Calculated properties

Task: estimate the HSE06 ΔSCF on r²SCAN geometries result for an O atom (neighbours In at 2.09 Å (which has 5 O), In at 2.14 Å (5 O), In at 2.22 Å (5 O), In at 2.32 Å (5 O); 2.66 Å from the defect) at an O vacancy (charge +2; the missing O was bonded to 3 In; nearest metals In at 2.3 Å, In at 2.5 Å, In at 2.7 Å, Ga at 3.2 Å and Ga at 3.6 Å) in amorphous InGaZnO4 with a low mass density of 4.75 g cm⁻³ (remark: not checked against measurements; a learned potential made the glass; without the cell's charged background, about 0.2 eV higher per unit of positive charge).
Answer: E_B(O 1s) − ⟨E_B(O 1s, defect-free film)⟩ 0.64 eV